In4HgSb4S [R3m, rhombohedral]
functional: HISS
calculated smallest direct gap: 0.436 eV
hole mass (harmonic mean over directions): 0.093 m_e

AlLaSe2 [P2_1, monoclinic], lattice parameters set to LaGaSe2 values
functional: r²SCAN
remark: without LO-TO splitting
highest zone-center phonon: 315 cm⁻¹

Cr7Ta [I4/mmm, tetragonal]
functional: r2SCAN-L
density of states within about 0.2 eV of the Fermi level: 0.632 states/eV per atom

MoNbAs2 [Imm2, orthorhombic]
functional: GGA-PBEsol
volume: 16.5 Å³ per atom

Al4PAs2Sb [R3m]
functional: GGA-PBEsol
remark: doubtful
mean electronic relative permittivity: 10.01
mean lattice thermal conductivity at 300 K: 25.07 W/(m K)
lattice thermal conductivity across the c axis at 300 K: 29.99 W/(m K)
lattice thermal conductivity along the c axis at 300 K: 15.22 W/(m K)
mean lattice thermal conductivity at 300 K with a single isotope of each element: 25.26 W/(m K)
long-wavelength refractive index (mean over directions): 3.163

La3Ca3AsP2S3 [Cm, monoclinic]
functional: r²SCAN
calculated band gap: 1.10 eV

Zn2NiRh [P4/mmm, tetragonal]
functional: HSE
lowest optical phonon at the zone centre (negative if imaginary): 94.82 cm⁻¹

laitakarite (Bi4Se3) [R-3m, rhombohedral], uniaxial [1-100] strain of -1.5%
functional: r2SCAN+D3(BJ)
energy relative to the unstrained cell: 1.136 meV/atom
uniaxial stress, positive in tension: -0.729 GPa

yttrium oxybromide (YOBr) [R-3m, rhombohedral], lattice parameters set to YOCl values
functional: PBEsol+D3(BJ)
calculated band gap: 3.51 eV

Ca3BaSi8 [R32, rhombohedral]
functional: GGA-PBEsol
shear modulus (Hill average): 25.97 GPa
Young's modulus (Hill average): 68.65 GPa
highest zone-centre vibration of the computed cell: 447.2 cm⁻¹
energy of mixing from BaSi2 and CaSi2 in the P4332 structure: 6.966 meV/atom
Poisson's ratio (Hill average): 0.322
longitudinal speed of sound in a polycrystal: 5.703 km/s

AlNiCo2NbTi [C2/m, monoclinic]
functional: LDA (VWN)
density of states within about 0.4 eV of the Fermi level: 0.961 states/eV per atom

Ge3Sn6C [R3m], at 1.5 GPa
functional: HSEsol
volume: 26.0 Å³ per atom

Pd2P4S5O7 [P1]
functional: r2SCANh
remark: doubtful: the cell and its end members may not have kept one structure
energy of mixing from PdP2O6 and PdP2S6 in the Pmna structure: -3.010 meV/atom

A15 V3Ga [Pm-3n]
functional: MACE-MPA-0 (machine-learned potential)
remark: without LO-TO splitting
highest zone-center phonon: 127 cm⁻¹

SnCaSe2 [R-3m, rhombohedral]
functional: GGA-PBEsol
formation energy: -1.19 eV per atom

MgAg2GeS4 [I-42m]
functional: GGA-PBEsol
remark: without LO-TO splitting
highest zone-center phonon: 363 cm⁻¹